DFT results

crystal  symmetry  system  method  remark  result
AgZnVO4  I-4  Mo on V's site, in equilibrium with the phases into which the crystal would decompose  r²SCAN with HSE06 band edges  further charges may be stable  formation energy with the Fermi level at midgap 0.81 eV
GaSb0.25P0.75/Ga0.375Al0.625As heterojunction on Ga0.375Al0.625As(001)  -  -  HSE06 with spin–orbit coupling  the electron barrier from the first layer into the second and hole barrier from the first layer into the second missed their lab checks  conduction band offset of Ga0.375Al0.625As with respect to GaSb0.25P0.75 0.019 eV
TaFe5  Cmmm  -  r²SCAN with spin–orbit coupling  -  μ_orb of Ta (spins ∥ b) -0.026 μ_B; μ_orb of Ta (spins ∥ a) -0.031 μ_B
MnRh4Ir  Cmmm  193Ir Mössbauer spectroscopy  DFT-r2SCAN  -  ΔEQ(Ir) -0.98 mm/s; principal component of the electric field gradient at the iridium site -6.32 ×10²¹ V/m²; electric field gradient asymmetry η at the iridium nucleus 0.22
tribarium phosphate  R-3m  interstitial lithium atom, growth conditions giving the lowest defect formation energy  r²SCAN with HSE06 band edges  further charges may be stable  formation energy with the Fermi level at midgap 0.43 eV
Pd9Au2Bi4  P-3m1  197Au Mössbauer spectroscopy  DFT-r2SCAN  -  ΔEQ(Au) -0.83 mm/s; principal component of the electric field gradient at the gold site -7.81 ×10²¹ V/m²; electric field gradient asymmetry η at the gold nucleus 0.00
GeNb2O6  Cc  F on O's site, site 4a at 0.06 0.08 0.29, in the growth that favours it most  r²SCAN with HSE06 band edges  further charges may be stable  formation energy with the Fermi level at midgap 0.04 eV
Cs3BP2  C2/c  holes in the valence band  HSE06 with spin–orbit coupling  -  max. power factor/τ (T = 600 K) 16 ×10¹⁰ W/(m K² s); max. power factor/τ (T = 900 K) 17 ×10¹⁰ W/(m K² s)
Cu2AuPSe4  I-42m  -  DFT-r2SCAN  -  principal component of the electric field gradient at the gold site 15.6 ×10²¹ V/m²; electric field gradient asymmetry η at the gold nucleus 0.00
In6GaSn2  P-3m1  -  DFT-r2SCAN  -  energy above the hull (EAH) 125 meV atom⁻¹
CoIr3  Cmmm  -  r²SCAN with spin–orbit coupling  -  orbital magnetic moment of cobalt with spins along [−0.13 1 0] 0.067 μ_B; orbital magnetic moment of cobalt with spins along [1 0.07 0] 0.061 μ_B
BaFeCm2S5  I4cm  -  DFT-r2SCAN  -  mean atomic volume 22.7 Å³ per atom
Ca2LaIr  Cmcm  -  r²SCAN+rVV10  -  magnitude of the La quadrupole coupling constant 3.65 MHz; highest La NQR frequency 0.767 MHz; principal component of the electric field gradient at the iridium site -27.1 ×10²¹ V/m²; electric field gradient asymmetry η at the iridium nucleus 0.47; magnitude of the Ir quadrupole coupling constant 536 MHz; highest Ir NQR frequency 278 MHz
La2MnNi9  Cmmm  -  r²SCAN with spin–orbit coupling  -  μ_orb of La (spins ∥ a) -0.007 μ_B; μ_orb of Mn (spins ∥ a) 0.019 μ_B; La orbital moment for magnetization along the c axis -0.007 μ_B; Mn orbital moment for magnetization along the c axis 0.012 μ_B
carbon  Fd-3m  germanium-arsenic pair (Ge_C–As_C)  DFT-r2SCAN  -  complex binding energy for As_C^{+} + Ge_C^{0} ⇌ (As_C-Ge_C)^{+} (> 0 is attractive) -2.16 eV
La3GaO6  Cmc21  gallium self-interstitial, growth conditions giving the lowest defect formation energy  r²SCAN with HSE06 band edges  -  defect formation energy of the +1 charge state for EF at the valence band edge 0.16 eV